Calculated properties

crystal, symmetry, case, theory, remark, result
near-interfacial Cl_i defect in an a-SiO2/a-InGaZnO4 stack, -, "0.1 Å into the amorphous InGaZnO4 from interface 2, bonded to 1 O at charge +1, bonded to 1 In + 1 Si at charge -1", DFT-HSE06, one site in one model; this method missed its lab check; includes rebonding, mass-weighted structural difference between the equilibrium geometries in charge states +1 and -1 17.8 amu^½ Å
*CH3C(CH3)OH → *CH3C(CH3)O + *H over Pt(111), -, -, rev-vdW-DF2, -, "length of the breaking O-H bond in the transition state 1.58 Å; abs(ν_imag) at the TS, rigid slab 479 cm⁻¹; transition-state net Bader charge of the adsorbate -0.01 e; ZPE correction to the forward barrier -0.17 eV"
gaseous RuCp(SiH3)(CO)2, -, name: dicarbonyl(cyclopentadienyl)(silyl)ruthenium, G0W0@ωB97X-D3(BJ)//ωB97X-D3(BJ), not checked against measurements, "ionisation energy of occupied level 7, counted from the highest, degenerate levels grouped 11.8 eV; ionisation energy of occupied level 8, counted from the highest, degenerate levels grouped 11.9 eV; ionisation energy of occupied level 9, counted from the highest, degenerate levels grouped 13.8 eV; ionisation energy of occupied level 10, counted from the highest, degenerate levels grouped 14.4 eV; ionisation energy of occupied level 11, counted from the highest, degenerate levels grouped 14.7 eV; ionisation energy of occupied level 12, counted from the highest, degenerate levels grouped 15.3 eV"
polar o-Hf0.5Zr0.5O2 co-doped on the cation sublattice with Y (6.25%) and W (3.12%), -, "stress-free, one quasi-random Zr15Hf14Y2WO64 cell", DFT-HSE06, not checked against measurements, lattice constant a 5.270 Å; lattice parameter b 5.060 Å; c 5.087 Å
H-terminated Si(001)-(2×1) except at the reaction site, -, "reaction GeCl4(g) → GeCl3* + Cl* (dissociative adsorption) at neighbouring atoms of two dimers in one row (bare Si and bare Si), 2.36 nm² cell", transition-state theory on rev-vdW-DF2//r2SCAN+rVV10, r2SCAN+rVV10 missed its lab check on barriers; a lower path may exist, "log k (base 10, s⁻¹) referenced to the adsorbed state, T = 800 °C 12.2; log k (base 10, s⁻¹) referenced to the adsorbed state, T = 1000 °C 12.2"
TS for inward diffusion of O into the stepped Ir(211) surface, -, "the most weakly bound atom of an adsorbed layer of 5.5 O atoms/nm² (4 per cell), with the others left on the surface, between its most stable site on the surface and that up to 2.15 Å deep", rev-vdW-DF2, the highest saddle may be that of a move along the surface; the saddle leads to a state with a displaced host atom, "largest O-induced displacement of a host atom (all O atoms in the cell combined) 1.43 Å; lattice distortion energy of the host per cell, induced by all O atoms together 3.79 eV"
amorphous Ga-Zn oxide (Ga:Zn = 1:5), -, "O atom (bonded to 1 Ga and 2 Zn; 3.64 Å from the defect) at interstitial H (charge +1; as a hydroxyl; nearest metals Zn at 2.3 Å, Zn at 2.4 Å, Zn at 2.4 Å, Ga at 2.6 Å and Zn at 3.1 Å)", LAK on r2SCAN geometries, such values missed their lab check; a learned potential made the glass; includes a lasting rearrangement of the glass, C_Q(¹⁷O) 4.38 MHz
SiH3Cl* → SiH3* + Cl* on Co/Si-terminated CoSi(100) with 3.4 preadsorbed CO per nm², -, 1.17 nm² cell, rev-vdW-DF2, "this method missed its lab check on clean surfaces' barriers; the barrier may be too high, as the path starts above the reactants' lowest state", reverse Ea relative to isolated adsorbed products 0.62 eV; ETS relative to the gas-phase reactant -1.19 eV
"GaAs (111)B (clean, 2x2 reconstruction)", -, "reaction Ga(C2H5)3(g) → Ga(C2H5)2* + C2H5* (dissociative adsorption) at two atoms of one trimer (bare As and bare As), 1.66 nm² cell", RPBE//r2SCAN+rVV10, not checked against measurements, "binding energy before reaction (negative if bound) 0.37 eV; energy of reaction from isolated reactants to product, at the best site identified 0.23 eV"
amorphous InGaZnO4 quenched at 270 K/ps, -, "O atom (neighbours Zn at 1.86 Å (which has 3 O), Ga at 1.92 Å (4 O), Zn at 2.14 Å (5 O), In at 2.27 Å (5 O); 3.47 Å from the defect) at an O vacancy (charge +2; the missing O was bonded to 1 In and 2 Zn; nearest metals Zn at 2.6 Å, Zn at 2.7 Å, In at 3.1 Å, Zn at 3.5 Å and Ga at 3.6 Å)", r2SCAN with half a core hole, such values missed their lab check; a learned potential made the glass; includes a lasting rearrangement of the glass, defect-induced shift of the same atom's O K-edge onset -0.04 eV; O K-edge NEXAFS centroid shift referenced to the same atom without the defect -0.02 eV
chd adsorbed on Rh(111) precovered with 3.0 CH2CHCH2 per nm², -, "1.01 nm² cell, chd: 1,3-cyclohexadiene", rev-vdW-DF2, "this method missed its lab check on clean surfaces; the layer rearranges into a higher form than its reference, and a lower one may exist", adsorption energy ΔE_ads (exothermic negative) -1.28 eV; ΔΔE_ads vs. clean surface (positive = weaker binding) 1.12 eV
monoclinic HfO2, P21/c, "W on Hf's site next to a vacancy of O, on the O site with 4 Hf neighbours at a mean 2.20 Å, net spin 2 μB at charge +2 and 1 μB at charge +1, in a metastable form at charge +2", HISS, "such barriers missed their lab check, and real ones can be far lower", classical electron capture barrier at charge +2 from the configuration coordinate diagram 0.64 eV; Marcus barrier for electron capture in charge state +2 0.56 eV
pristine Ta(110), -, "C atom (bonded to 2 H, C and S) of intact adsorbed EtSH, coverage 0.81 per nm²", PBEsol ΔSCF on r2SCAN+rVV10 geometries, "not checked against measurements; at best metastable, as a reacted form is lower", "core-level C 1s binding-energy shift (relative to C bonded to 2 H, C and S in gaseous EtSH, after adding the adsorbate-free surface's work function) -1.78 eV"
reaction Mo(N(CH3)2)4(NH3)* = Mo(N(CH3)2)4(NH2)* + H* on the β-Mo2N(001) surface terminated by Mo/N, -, -, harmonic transition-state theory on rev-vdW-DF2, "this method missed its lab check on barriers; the barrier may be far too high, as the path may not begin at the reactant's lowest pose; only an estimate, as no saddle converged", "lg(k_fwd/s⁻¹) at 200 °C 10.0; lg(k_fwd/s⁻¹) at 300 °C 10.5; lg(k_fwd/s⁻¹) at 400 °C 10.8; log10 of the reverse rate coefficient in s⁻¹ per surface site at 300 °C, for unit coverages of the reacting species -2.4"
a-Al2O3 on a-In3GaZn2O8, -, O atom (bonded to 2 Ga at 1.81 to 1.91 Å and 1 Zn at 1.94 Å; 2.7 Å from the defect's centre; 2.3 Å into the amorphous In3GaZn2O8 from the interface) at an O vacancy with added NH (charge +3; spin moment 1 μB; 1.0 Å into the amorphous In3GaZn2O8 from the interface) in a stack, r2SCAN ΔSCF on HSE06 geometries, atoms' shifts narrowly missed their lab check; one small model of the interface; the mean of any spin-split line; includes a wider rearrangement of the stack; atoms move off their sites, O 1s core-level shift with respect to the mean binding energy in the interior of a-In3GaZn2O8 without the defect 0.79 eV
"bare tetragonal SrTiO3(001), SrO-ended", -, "ordered monolayer of the sulfonic acid C18H38O3S (R-SO3H → RSO3* + H*, R = octadecyl, H* on a surface anion), 4.95 molecules per nm², 3 per cell", optB88-vdW on rev-vdW-DF2 geometries, not checked against measurements, "average reaction energy per adsorbate (uncoated surface and gas as reference, negative = favourable) -4.76 eV"
"Si dangling bond with C, C, N back bonds plus an extra Br, near the interface of nitrided SiO2 and 4H-SiC(11-20)", -, 0.7 Å into the 4H-SiC from interface 2, DFT-r2SCAN, "one site in one model; the site was built around H, so may be tight; a lower structure may be missing; not checked against measurements", "Br binding energy at fixed charge state q = 0 (free-atom reference, positive = bound) 2.91 eV; Br binding energy EB w.r.t. the free atom in the p-type limit (EF at the VBM of 4H-SiC, positive means bound) 1.98 eV; Br binding energy Eb (free-atom reference, positive if bound, EF at 4H-SiC midgap) 2.91 eV; Eb vs. free Br atom (EF = Ec of 4H-SiC, > 0 if bound) 2.68 eV"
wurtzite AlN, "P63mc, hexagonal", "Zr_{Al}-V_{Al} complex, charge 0, spin 1, about Cs symmetry, nucleus: N with 2 Al at 1.81 Å and 1 Zr at 1.95 Å, 3.31 Å from the atom with the most spin", PBEsol on HSE06 geometries, -, isotropic hyperfine parameter A_iso of ¹⁴N 2.06 MHz; nitrogen-14 anisotropic hyperfine parameter (A∥ − a)/2 1.51 MHz; ¹⁴N NQCC -1.36 MHz; spin density integrated over the atom's Voronoi cell 0.072 electrons
hydroxylated monoclinic ZrO2(-111) (bridging OH density 4.5 nm⁻²), -, "band of the Hf-Cl stretch of Cl bonded to Hf (mixed with the antisymmetric Zr-O stretch of O bonded to Hf and two Zr; one mode per cell) at the reacting site after the step O-H* + HfCl4 → O-HfCl3* + HCl, 1.3 nm² cell", DFT-PBEsol, "not checked against measurements; the product may have lower forms; less sure, as it couples to atoms that were held; rough, from few k-points", in-plane IR intensity per cell (x + y) 61 km/mol
NiCp(NO) adsorbed on Ni/Si-terminated NiSi(111) precovered with 2.6 Si per nm², -, 1.16 nm² cell, RPBE//rev-vdW-DF2, the same calculation in rev-vdW-DF2 missed its lab check on clean surfaces; an adsorbed state may be short-lived, adsorption energy ΔE_ads (exothermic negative) -0.28 eV; ΔΔE_ads vs. clean surface (positive = weaker binding) 1.05 eV
the reaction Mo(CH3NCH2)(N(CH3)2)3* → Mo(N(CH3)2)3* + CH3NCH2* on Mo/Si-terminated tetragonal MoSi2(110), -, -, rev-vdW-DF2, this method puts whole depositions too far uphill, energy of reaction with all species adsorbed separately -0.89 eV
V_O containing one H in amorphous Ga_1Sn_2Zn_4O_x, -, "charge -1, with H bonded to Ga at 1.65 Å, Zn at 2.23 Å, and 2.45 Å from the nearest O", DFT-r2SCAN, a learned potential made the glass; this method's wavenumbers just missed their lab check, frequency of the highest harmonic H mode 1505 cm⁻¹; q_Bader(H) -0.47 e
diffusion of the pair of substitutional Ti and a vacancy on Cu sites in bulk θ-CuAl2, -, -, DFT-r2SCAN, "not checked against measurements; the defect's lowest form includes an antisite, and might come apart; a path might leave an antisite behind", migration activation energy 1.20 eV
cubic In2O3, -, "Zn_{In}-V_{In} complex, on the In site with 6 O neighbours at a mean 2.18 Å and the In site with 6 O neighbours at a mean 2.19 Å, net spin 2 μB at charge 0 and 1 μB at charge -1", DFT-r2SCAN, "the carrier changes its orbital on the way; one vibration describes it poorly; such barriers missed their lab check, and real ones can be far lower", classical electron capture barrier at charge 0 from the configuration coordinate diagram 0.10 eV
"Hf0.5Zr0.5O2:Ho (Pca2₁, 12.5% cation-site substitution, 3.12% of O sites vacant for charge balance)", -, "stress-free, one quasi-random Hf14Zr14Ho4O62 cell, single domain, axis 1 the long one and 3 along the polarization as counted from fluorite", DFT-HSE06, not checked against measurements; functionals disagree widely, piezoelectric coefficient e33 -0.47 C m⁻²
the reaction Ni(iPr-amd)2* → Ni(CH3CH(CH3)NC(CH3)NC(CH3)CH3)(iPr-amd)* + H* on Al/Ni-terminated NiAl(110) precovered with 1.8 CH3CH(CH2)CH3 per nm², -, "1.64 nm² cell, iPr-amd: N,N'-diisopropylacetamidinate", RPBE//rev-vdW-DF2, any barrier to entering the layer is left out, ETS relative to the gas-phase reactant 3.51 eV
polar o-HfO2 co-doped on the cation sublattice with Sr (3.12%) and Nb (6.25%), -, "stress-free, one quasi-random Hf29Nb2SrO64 cell, uniform polarization reversal with the polar and spacer layers swapping roles", DFT-r2SCAN, not checked against measurements, E_reversed − E_initial (dopants fixed in place) -1.3 meV per formula unit; Ps along c (ΔP/2) 51.9 μC/cm2
bare Co(0001), -, "Co atom (in C11H10Co2O5; bonded to 5 C, and to 2 Co of the surface) of the adsorbed product of the step CCTBA → CO* + C11H10Co2O5* (CCTBA dissociates at its Co-C bond), coverage 1.19 per nm²", r2SCAN ΔSCF on r2SCAN+rVV10 geometries, "its lab check passed, but had no case like this; its calibration, in a metal, may not carry over; the product may have lower forms; less sure for a transition metal in a compound", "Co 2p3/2 BE (vs. EF, one-point calibration to experiment) 779.08 eV"
cyclo[C(CCH3)CHCHCHCH] adsorbed on Co/Si-terminated CoSi2(110), -, -, optB88-vdW//rev-vdW-DF2, the same calculation in rev-vdW-DF2 missed its lab check; the surface itself rearranges, "formation energy (reference species: CH4(g), H2(g)) 6.36 eV"
HfSiO4, I41/amd, "Si on Hf's site next to a vacancy of Hf, charge 0, spin 1, about C1 symmetry, nucleus: Si with 4 O at 1.60 to 1.70 Å, 4.42 Å from the atom with the most spin", r2SCAN on HSE06 geometries, -, spin density integrated over the atom's Voronoi cell -0.010 electrons
a-SiO2 with free OH at 1.4 per nm², -, "ligand transfer O* + POCl3 → O-POCl2* + Cl*, which hands Cl to a top Si atom (originally bonded to 4 O), 1.45 nm² cell", transition-state theory on RPBE//r2SCAN+rVV10, "not checked against measurements; a lower path may exist; one patch of a glass that a learned potential made; the site is in a strained three-membered ring; the surface is metastable, as it has a lower form", "log10(rate/s⁻¹) per free site, from the gas at 1 Torr and 150 °C -29.0; log10(rate/s⁻¹) per free site, from the gas at 1 Torr and 250 °C -23.5; log10(rate/s⁻¹) per free site, from the gas at 1 Torr and 350 °C -19.7"
gas-phase dissociative ionization e⁻ + V(NtBu)Cl3 → VCl3 + NtBu⁺ (rearranged) + 2 e⁻, -, -, ωB97M-V//ωB97X-D3(BJ), not checked against measurements; the double hybrid and the other functionals disagree, thermochemical onset at 0 K 9.45 eV